Computed values

According to r2SCAN, MgCd₃O₄ in P-43m has a highest O NQR frequency of 0.339 MHz.
At the r2SCAN level, KCaCoH₆ in F-43m shows a highest H NQR frequency of 0.051 MHz.
At the r2SCAN level, Ba₂LuCmO₆ in Fm-3m shows a highest O NQR frequency of 0.576 MHz.
At the r²SCAN+U level, Cu₃Mn₄ThO₁₂ in Im-3 shows a highest O NQR frequency of 1.19 MHz.
According to r2SCAN, Ni₆Zn₂CN in P4/mmm has a highest N NQR frequency of 0.163 MHz.
According to r2SCAN, Ba2LaSbO6 in Fm-3m has a highest O NQR frequency of 0.998 MHz.
According to r2SCAN, Ra₂AgIO₆ in Fm-3m has a highest O NQR frequency of 2.78 MHz.
According to r²SCAN+rVV10, CsAg₃Ca₄Br₁₂ in Im-3 has a highest Ca NQR frequency of 0.058 MHz, an electric field gradient V_zz at Br of -10.6 ×10²¹ V/m², a η_Q(Br) of 0.28, an abs(C_Q) for Br of 79.0 MHz and a highest Br NQR frequency of 40.0 MHz.
At the r²SCAN+rVV10 level, elpasolite Cs₂NaTbCl₆ shows a highest Cl NQR frequency of 2.87 MHz.
According to r2SCAN, Rb2CeTeO6 in Fm-3m has a highest O NQR frequency of 2.17 MHz.
At the r²SCAN+U level, Ba2ZnFeO6 in Fm-3m shows a highest O NQR frequency of 2.12 MHz.
According to r²SCAN+rVV10, Fr₂LiLaI₆ in Fm-3m has a highest I NQR frequency of 51.6 MHz.